With DFT-HSE06, we obtain for a pair made of a Si-on-Ga substitution and a Zn-on-Ga substitution in CuAu-I ordered InGaAs₂ (ordered alloy structure) a spin magnetic moment in the 0 charge state of 0 μ_B. With r2SCAN with HSE06 band edges, we obtain for the O vacancy in Li₂B₆O₉F₂ in Cc (Wyckoff position 4a at (0.25, 0.31, 0.57), chemical potentials most favourable to the defect) (remark: further charges may be stable) a defect formation energy at mid-gap of 1.71 eV. Calculations on AsTeAt in P3m1 with DFT-HSE06 yield a calculated energy band gap of an isolated layer of 1.46 eV. Calculations on Y₆AsO₁₂(213̄4) in R3̄ (Y₆AsO₁₂-terminated, with Y₆AsO₁₂ beneath) with DFT-r2SCAN yield a change in distance of the outermost As atoms from the slab midplane on relaxation of -0.41 Å. Calculations on the (001) surface of LaIrGe2 in Cmcm (ending in LaIrGe2 over LaIrGe2) with DFT-r2SCAN yield a mean in-plane tensile surface stress of 1.7 N/m. With r2SCAN+rVV10, we obtain for SrIn₂Se₄(011) in Fddd (terminated by 4 Se, with In, In and 2 Sr beneath, from the bulk band edges) an ionisation energy of 6.29 eV. With DFT-r2SCAN, we obtain for ErZnTl(112̄1) in P6₃/mmc (terminated by half a layer of Er, with ZnTl beneath) a surface energy γ of 1.16 J/m^2. Calculations on K on Sn's site next to a vacancy of O in alpha-SnO in P4/nmm with DFT-r2SCAN (remark: at or just beyond a band edge in HSE06) yield a transition level ε(+/−) measured from the VBM of 0.42 eV. Calculations on a dilute Nb solute in CoCu2Al7 in P4/mnc with DFT-r2SCAN (remark: it replaces Al; with a chemical potential of -0.07 eV for the replaced atom) yield a heat of solution ΔH_sol from the pure element of 0.36 eV. With DFT-r2SCAN, we obtain for cubic BaZrO3 in Pm-3m a convex hull distance ΔE_hull of 0.0 meV atom⁻¹, an atomisation energy per atom of 6.85 eV per atom and a density ρ of 6.18 g/cm^3. Experiment gives it a density of 6.26 g/cm³ (pycnometry). With DFT-r2SCAN, we obtain for a pair made of a Zr-on-Ga substitution and an O interstitial in beta-gallium oxide a transition level ε(2+/+) measured from the VBM of 0.01 eV and a transition level ε(+/−) measured from the VBM of 1.53 eV. With DFT-HSE06, we obtain for a pair made of the O vacancy and a H interstitial in HZO in Pc (ordered alloy structure) (remark: shallow levels aren't counted) a highest stable charge state q_max of 3 e and a q_min (most negative stable charge) of -3 e. With DFT-r2SCAN, we obtain for a random alloy of Cu2Zn0.5Fe0.5GeS4 in I-42m an average volume per atom of 18.4 A^3/atom. With DD-RSH-CAM, we obtain for a Cu interstitial in Cu₂HfSe₃ in C2/m a transition level ε(+/0) measured from the VBM of 1.41 eV and a transition level ε(+/0) measured down from the CBM of 0.06 eV. With r2SCAN with HSE06 band edges, we obtain for the F vacancy in RbSbBrF₃ in P1̄ (2i Wyckoff site with reduced coordinates (0.22, 0.26, 0.7)) a transition level ε(+/0) measured from the VBM of 2.63 eV, a transition level ε(+/0) measured down from the CBM of 2.14 eV, a transition level ε(0/−) measured from the VBM of 2.96 eV and a transition level ε(0/−) measured down from the CBM of 1.81 eV. With RPA+ on r2SCAN's orbitals, we obtain for diffusion of interstitial Ge in zinc-blende ZnTe (q=0) (remark: The lowest form's or the saddle's largest moves, in the smaller cell and then in HSE06, add up to over 0.8 Å, so HSE06's value is less sure; this method missed its lab check) an energy barrier for migration in three dimensions of 0.45 eV.